Calculated properties

amorphous SiO2 with 4.1 F per nm², surface Si atom (bonded to 3 O, and to C of the adsorbate; 3.3 Å below the adsorbate-free surface's top heavy atom) beside reacted CF2 (inserted into a surface Si-O bond), coverage 0.69 per nm²; r²SCAN+rVV10 (remark: one small patch, and a learned potential made the glass; the surface is metastable, as it has a lower form; other products may be lower); shortest bond length Si-O 1.61 Å; longest bond length Si-O 1.62 Å; bond length Si-C (to the adsorbate) 1.92 Å